At the r2SCAN with HSE06 band edges level, a Mn_{Ga} center in Ga6Ca5O14 (Cmc21, No. 36) (crystallographic site 8b, atomic coordinates (0.14, 0.15, 0.74)) shows a (2+/+) CTL above the VBM of 1.59 eV, a (2+/+) CTL below the CBM of 3.31 eV, a (+/0) CTL above the VBM of 2.37 eV, a (+/0) CTL below the CBM of 2.54 eV, a (0/-) CTL above the VBM of 3.73 eV and a (0/-) CTL below the CBM of 1.18 eV.

According to HSE, a SnNa2O3(101) slab (C2/c, No. 15) (O termination above Na2SnO, from the bulk band edges) has an electron affinity of 2.03 eV.

According to r2SCAN+rVV10, an Y5SbTe5(001) slab (C2/m, No. 12) (a half-occupied layer of Te termination above YTe) has an isotropic surface stress f (tensile positive) of 0.4 N/m.

At the HSE level, a nearest-neighbor Au_{Si}–V_{Si} pair in diamond cubic Si (Fd-3m, No. 227) shows a μ_spin(q = -1) of 0 μB.